Simulation summary

diffusion of the B interstitial or interstitialcy along the Σ5 (310)[001] symmetric tilt grain boundary in diamond-cubic Si, charge state 0
functional: DFT (PBEsol)
remark: not checked against measurements; a filled level lies in the conduction band, so the defect's own charge may not be the cell's
lowest-direction migration energy relative to bulk: 0.17 eV
migration barrier in the easiest direction minus the bulk's, plus the segregation energy: -0.38 eV

diffusion of the interstitial C along the coincidence interface of Si-terminated CoSi2(111) with bcc Ta(110), 5:8 surface unit cells, twist angle 24.7°, in-plane strain in Ta of 0.5% and -1.5%
functional: DFT (r2SCAN)
remark: this method missed its lab check; an idealized interface; the defect probably lies lower away from the interface; the defect's lowest form includes an antisite, and might come apart; some host atoms leave their sites in the lowest form
lowest-direction migration energy relative to bulk: -0.26 eV
migration barrier in the easiest direction minus the bulk's, plus the segregation energy: -3.28 eV